ωB97M-V//ωB97X-D3(BJ) gives the reactant complex of the gas-phase protolysis WH2Cp2 + HBr → WHCp2Br + H2 (singlet spin state) (remark: not checked against measurements) a H_rel (298 K, separated reactants as zero) of -33.6 kJ mol⁻¹.
ωB97M-V//ωB97X-D3(BJ) gives the pre-reactive complex for the protonolysis reaction Al(OH)2Cl + H2O → Al(OH)3 + HCl in the gas phase (singlet spin state) (remark: not checked against measurements) a H_rel (298 K, separated reactants as zero) of -97.6 kJ mol⁻¹.
PBE0-D3(BJ)//ωB97X-D3(BJ) predicts that the product-side complex on the gas-phase ligand-exchange pathway from Hf(CH3)2F2 + Al(CH3)3 to Hf(CH3)3F + Al(CH3)2F (singlet spin state) (remark: not checked against measurements) has a H_rel (298 K, separated reactants as zero) of -71.3 kJ mol⁻¹.
r2SCAN-D4//ωB97X-D3(BJ) predicts that an intermediate of the gas-phase ligand exchange Ni(Me-amd)2 + AlH3 → NiH(Me-amd) + AlH2(Me-amd) (singlet, with both the old and the new bonds; Me-amd: N,N'-dimethylacetamidinate) (remark: not checked against measurements; spin-contaminated) has a H_rel (298 K, separated reactants as zero) of -235.4 kJ mol⁻¹.
r2SCAN-D4//ωB97X-D3(BJ) (ωB97X-V for some structures) gives the reactant complex of the gas-phase oxidative addition Ru(PhEt) + PH3 → RuH(PhEt)(PH2) (triplet; PhEt: ethylbenzene) (remark: not checked against measurements) a H_rel (298 K, separated reactants as zero) of -172.8 kJ mol⁻¹.
PBE0-D3(BJ)//ωB97X-D3(BJ) predicts that the reactant complex of the gas-phase protolysis Co(acac)2 + (CH3)3CNH2 → Co((CH3)3CNH)(acac) + Hacac (quartet; Hacac: acetylacetone (enol), acac: acetylacetonate) (remark: not checked against measurements) has a H_rel (298 K, separated reactants as zero) of -52.0 kJ mol⁻¹.
ωB97M-V//ωB97X-D3(BJ) predicts that the reactant complex of the gas-phase ligand exchange Sb(N(CH3)2)3 + SiH2Cl2 → Sb(N(CH3)2)2Cl + SiH2ClN(CH3)2 (singlet spin state) (remark: not checked against measurements) has a H_rel (298 K, separated reactants as zero) of -34.9 kJ mol⁻¹.
PW6B95-D3(BJ)//ωB97X-D3(BJ) predicts that the complex between the products AlBrF2 and HF of the gas-phase AlF3 + HBr protolysis (singlet spin state) (remark: not checked against measurements) has a H_rel (298 K, separated reactants as zero) of -36.0 kJ mol⁻¹.
r2SCAN-D4//ωB97X-D3(BJ) gives the reactant complex of the gas-phase abstraction Pt(MeCp)(CH3)3 + F → Pt(cyclo[C(CH2)CHCHCHCH])(CH3)3 + HF (2S+1 = 2) (remark: not checked against measurements) a H_rel (298 K, separated reactants as zero) of -220.0 kJ mol⁻¹.
PW6B95-D3(BJ)//ωB97X-D3(BJ) gives the reactant complex of the gas-phase reaction Hf(CH3)2Cp2 + Si(OH)3(Si(OH)3) → Hf(Si(OH)3)(CH3)2Cp + Si(OH)3(cyclo[CHCHCHCHCH]) (singlet; second reactant: a molecular model of an oxygen vacancy, which is an Si-Si bond; surface modeled: silica) (remark: not checked against measurements) a H_rel (298 K, separated reactants as zero) of -29.2 kJ mol⁻¹.
ωB97M-V//ωB97X-D3(BJ) predicts that the product complex of V(N(CH3)2)4 + N2H4 → V(N(CH3)2)3(NH2NH) + HN(CH3)2 (gas-phase protolysis) (2S+1 = 2) (remark: not checked against measurements) has a H_rel (298 K, separated reactants as zero) of -32.2 kJ mol⁻¹.
PW6B95-D3(BJ)//ωB97X-D3(BJ) gives the reactant complex of the gas-phase abstraction Rh(MeCp)(chd) + CH3 → Rh(cyclo[CH2CHCHCHCHCH])(MeCp) + CH4 (doublet; chd: 1,3-cyclohexadiene) (remark: not checked against measurements) a H_rel (298 K, separated reactants as zero) of -28.1 kJ mol⁻¹.
PBE0-D3(BJ)//ωB97X-D3(BJ) gives an intermediate of the gas-phase ligand exchange Al(C2H5)2(CH3) + Al(CH3)3 → Al(C2H5)(CH3)2 + Al(C2H5)(CH3)2 (singlet, with both the reactant and the product bonds) (remark: not checked against measurements) a H_rel (298 K, separated reactants as zero) of -97.6 kJ mol⁻¹.
PW6B95-D3(BJ)//ωB97X-D3(BJ) gives the reactant complex of the gas-phase ligand exchange SiH(CH3)2(N(CH3)2) + AlH3 → SiH2(CH3)(N(CH3)2) + AlH2(CH3) (singlet spin state) (remark: not checked against measurements) a H_rel (298 K, separated reactants as zero) of -124.1 kJ mol⁻¹.
PW6B95-D3(BJ)//ωB97X-D3(BJ) gives the product complex of the gas-phase protolysis Pt(MeCp)(CH3)3 + CH3SH → Pt(CH3S)(CH3)3 + MeCpH (singlet; MeCpH: 1-methylcyclopentadiene) (remark: not checked against measurements) a H_rel (298 K, separated reactants as zero) of 5.6 kJ mol⁻¹.
PW6B95-D3(BJ)//ωB97X-D3(BJ) predicts that the pre-reaction complex of the gas-phase ligand exchange MoH3Cl + SiH4 → MoH4 + SiH3Cl (triplet electronic state) (remark: not checked against measurements) has a H_rel (298 K, separated reactants as zero) of -62.1 kJ mol⁻¹.
ωB97M-V//ωB97X-D3(BJ) predicts that the pre-reactive complex for the protonolysis reaction Ta(CH3)3Cl2 + HCOOH → Ta(HCOO)(CH3)3Cl + HCl in the gas phase (singlet spin state) (remark: not checked against measurements) has a H_rel (298 K, separated reactants as zero) of -39.8 kJ mol⁻¹.
PW6B95-D3(BJ)//ωB97X-D3(BJ) gives the pre-reaction complex of the gas-phase ligand exchange Al(C2H5)Cl2 + Zn(C2H5)2 → Al(C2H5)2Cl + Zn(C2H5)Cl (singlet spin state) (remark: not checked against measurements) a H_rel (298 K, separated reactants as zero) of -30.8 kJ mol⁻¹.
PBE0-D3(BJ)//ωB97X-D3(BJ) gives the pre-reaction complex of the gas-phase ligand exchange HfH2I2 + BH3 → HfH3I + BH2I (singlet spin state) (remark: not checked against measurements) a H_rel (298 K, separated reactants as zero) of -252.2 kJ mol⁻¹.
PW6B95-D3(BJ)//ωB97X-D3(BJ) predicts that the reactant complex of the gas-phase ligand exchange ScCp2Cl + Al(CH3)3 → Sc(CH3)Cp2 + Al(CH3)2Cl (singlet) (remark: not checked against measurements) has a H_rel (298 K, separated reactants as zero) of -38.4 kJ mol⁻¹.
PW6B95-D3(BJ)//ωB97X-D3(BJ) predicts that the reactant complex of the gas-phase ligand exchange SiH(N(CH3)2)3 + Al(CH3)3 → SiH(CH3)(N(CH3)2)2 + Al(N(CH3)2)(CH3)2 (singlet) (remark: not checked against measurements) has a H_rel (298 K, separated reactants as zero) of -85.1 kJ mol⁻¹.
PBE0-D3(BJ)//ωB97X-D3(BJ) gives the product complex of the gas-phase abstraction WH2Cp2 + F → WHCp2 + HF (2S+1 = 2) (remark: not checked against measurements; strong spin-orbit coupling is left out) a H_rel (298 K, separated reactants as zero) of -295.2 kJ mol⁻¹.
r2SCAN-D4//ωB97X-D3(BJ) predicts that the Ga(C2H5)3···CH3C(O)OH reactant complex on the gas-phase protonolysis pathway to Ga(CH3C(O)O)(C2H5)2 + C2H6 (singlet spin state) (remark: not checked against measurements) has a H_rel (298 K, separated reactants as zero) of -63.0 kJ mol⁻¹.
PW6B95-D3(BJ)//ωB97X-D3(BJ) (ωB97X-V for some structures) predicts that a gas-phase oxidative-addition intermediate (reactants Ru(CO)3 + GeH4, product RuH(GeH3)(CO)3) (singlet, with both the reactant and the product bonds) (remark: not checked against measurements) has a H_rel (298 K, separated reactants as zero) of -112.9 kJ mol⁻¹.